Computed values

Formula, Case, Functional, Remark, "Binding energy of the N 1s photoemission line (zero at the Fermi level, calibrated using one measured line) [eV]", ΔEB(N 1s) relative to the substrate line [eV]
"TiN(111), with a full layer of NH in the places of the next N", "N atom (in C4H13N2Si; bonded to 2 C and Si; accepting an H bond from N; one of 2 alike) of the adsorbed product of the step N-H* + SiH(NMe2)3 → N-SiH(NMe2)2* + HNMe2, coverage 1.08 per nm²", RPBE ΔSCF on r2SCAN+rVV10 geometries, "its lab check passed, but had no case like this; an idealized termination; the product may have lower forms; the hole is probably overscreened in this small cell", 399.45, 2.23